GGA-PBE run on hexagonal HfSn2(0001) surface (space group #180), film thickness 12.8 Å finished: ⟨d_NN⟩ = 2.978 Å, slab thickness between the outermost nuclei = 10.56 Å, shortest interatomic contact = 2.899 Å
GGA-PBEsol run on HfTa2O6 (space group I4/mmm), (100) surface, 3.5 Å film finished: ⟨d_NN⟩ = 1.975 Å, slab thickness between the outermost nuclei = 2.169 Å, shortest interatomic contact = 1.970 Å
rVV10 run on ScNi2 (space group Fd-3m) finished: density of states within about 0.4 eV of the Fermi energy = 0.822 states/eV per atom
r²SCAN run on trigonal K2O7Pb2Si2 (space group #147) finished: effective mass of electrons = 0.56 mₑ
GGA-PBE run on hexagonal AlCNbTi (space group #187) finished: atomic volume = 14.2 Å³ per atom
SevenNet-l3i5 (machine-learned potential) run on TaNbCN (space group R3m) finished: enthalpy of formation = -0.80 eV atom⁻¹
GGA-PBEsol run on monoclinic Mo3N4Ta(010) surface (space group #12), film thickness 5.7 Å finished: ⟨d_NN⟩ = 2.037 Å, slab thickness between the outermost nuclei = 4.079 Å, shortest interatomic contact = 1.993 Å
PBE+D3(BJ) run on InGaS2 (space group P3m1), sheet, 1 layer finished: cleaving energy = 0.29 J/m2